DFT results

* a-HfO2 slab with a surface OH concentration of 6.7 per nm², reaction O-H* + InMe3 → O-InMe2* + CH4 (first ligand exchange), 1.19 nm² cell: r2SCAN+rVV10 (remark: not checked against measurements; one patch of a glass that a learned potential made) adsorption energy E_ads of the reactant (negative = exothermic) -1.17 eV, E_rxn (non-interacting reactants to non-interacting products) -2.08 eV, reaction energy from separated reactants to separated products at the most favorable site found -2.14 eV, reaction energy ΔE_r before product desorption, referenced to the separated reactants -2.28 eV, desorption energy E_des of the gaseous product 0.19 eV
* aqueous Si-Si bond oxidation reaction SiH(SiH3)2-SiH3 + H2O2 (cluster model of silicon), 6 further explicit waters, etchant at 1 mol/L, an alternative to the lowest path found, one-step oxidation: LC-ωPBE-D3(BJ)/SMD//B3LYP-D4 (remark: this method missed its lab check) free energy of activation ΔG_act (25 °C, max. rise from reactants or any prior minimum) 148.2 kJ mol⁻¹
* hydroxylated α-Al2O3(0001) (15.3 bridging OH/nm²), ordered monolayer of the aminosilane C15H35NOSi (O-H* + R-SiMe2(NMe2) → O-SiMe2R* + HNMe2, R = 11-hydroxyundecyl), 2.56 molecules per nm², 2 per cell: BEEF-vdW on rev-vdW-DF2 geometries (remark: not checked against measurements) reaction energy per molecule relative to the uncoated surface and gas-phase molecules (negative = favorable) -0.70 eV
* polar orthorhombic (Pca21) ZrO2 with N on 1.56% of the anion sites and H on 1.56% of the anion sites, stress-free, Zr32O62NH cell: r2SCAN+rVV10 (remark: not checked against measurements) polycrystalline bulk modulus in the Hill approximation 213 GPa, shear modulus (Voigt–Reuss–Hill average) 108 GPa
* fluorinated bixbyite Y2O3(111), with 3.1 bridging F per nm², surface Y atom (bonded to 5 O, and to F of the adsorbate; 1.5 Å below the adsorbate-free surface's top heavy atom) beside reacted hexafluoroacetylacetone (enol) (split into C5HF6O2 (on Y) and H (on O)), coverage 0.52 per nm²: HSE06 ΔSCF on r2SCAN+rVV10 geometries (remark: its lab check passed, but had no case like this; other products may be lower; less sure for a transition metal in a compound) XPS chemical shift of Y 3d5/2 from the substrate component 0.44 eV
* clean GaSb(110), reaction PH3(g) → PH2* + H* (dissociative adsorption; PH2 goes to the Ga atom and H to the Sb atom) at two bonded surface atoms (bare Ga and bare Sb), 1.58 nm² cell: HSE06-D3(BJ)//r2SCAN+rVV10 (remark: not checked against measurements) E_ads before reaction (negative = bound) -0.96 eV, E(product) − E(separated reactants) -0.16 eV, reaction energy relative to the separated reactants, product at the best site found -0.56 eV
* Q³ α-cristobalite SiO2(101) surface (4.9 SiOH nm⁻²), band of the bend of OH bonded to Hf and Si (the lower in wavenumber of 2 such; one mode per cell) at the reacting site before the step Hf-O-H* + SiH(NMe2)3 → Hf-O-SiH(NMe2)2* + HNMe2 (earlier: HfCl4 binds at O-H and loses Cl as HCl, then H2O replaces the grafted group's Cl with OH, releasing HCl (three times)), 1.6 nm² cell: rev-vdW-DF2 (remark: such values missed their lab check in r2SCAN+rVV10; less sure, as it couples to atoms that were held) harmonic vibrational frequency 499 cm⁻¹
* polar orthorhombic (Pca21) Hf0.5Zr0.5O2 with Sr on 3.12% of the cation sites and compensating vacancies on 1.56% of the O sites, (111) film at -2% biaxial strain, one quasi-random Zr16Hf15SrO63 cell, lowest unconstrained path found for polarization reversal in 32 formula units: HSE06 on r2SCAN+rVV10 geometries calculated bandgap energy (at the transition state) 5.3 eV